DFT results

FePd2Au in P4/mmm / r²SCAN / zz component of the Au electric-field-gradient tensor in its principal axis system -9.35 ×10²¹ V/m² / (V_xx − V_yy)/V_zz at the Au site 0.17 / magnitude of C_Q(Au) 124 MHz / position of the highest-frequency peak in the gold NQR spectrum 62.2 MHz